Task: estimate the HSE06 result for the Al(Y)-Ca(Y) complex in cubic yttrium(III) oxide (charge 0, spin 1/2, on the Y site with 6 O at a mean 2.28 Å and the Y site with 6 O at a mean 2.28 Å, about C1 symmetry, nucleus: Y with 6 O at 2.24 to 2.35 Å, 5.0 Å from the atom with the most spin) (remark: a lower, rearranged state exists; the isotropic part lacks core polarization).
Answer: isotropic part of the ⁸⁹Y hyperfine tensor -0.52 MHz and A_dip(⁸⁹Y) (A∥ = A_iso + 2A_dip) -0.41 MHz